{"compound": "intermetallic TaMo2", "space_group": "Cmcm, #63", "system": "on the lattice of WMo2", "method": "AM05", "density of states within about 0.2 eV of the Fermi level [states/eV per atom]": 0.496}
{"compound": "PbTiScNaO6", "space_group": "R3, #146", "method": "DFT (r2SCAN)", "mean electronic relative permittivity": 5.191, "long-wavelength refractive index (mean over directions)": 2.278, "birefringence (extraordinary less ordinary index)": -0.032}